1. F6 Sr1 V1 [P-1, No. 2]: r²SCAN+U shifted to the HSE06 gap principal refractive index at 589 nm (35° from b) 1.60, n (λ = 589 nm, E nearly ⊥ ab) 1.63, refractive index at 589 nm in a direction 44° from the a axis 1.67
2. NiAl2O4 [Cm]: r²SCAN+U separation of the two highest valence bands in the VBM spin channel 0.08 eV
3. Ba4 N12 Te1 [R-3, No. 148]: DFT (r2SCAN) volume-specific absorption cross-section σ_abs/V of a small sphere in H₂O (400–700 nm) 24 μm²/μm³, volume-specific absorption cross-section σ_abs/V of a small sphere in H₂O (700–1350 nm) 18 μm²/μm³
4. ScPd2Al3 [P6/mmm]: DFT (r2SCAN) imaginary dielectric function ε_2 (interband only) at 3 eV 14, imaginary dielectric function ε_2 (interband only) at 5 eV 7.0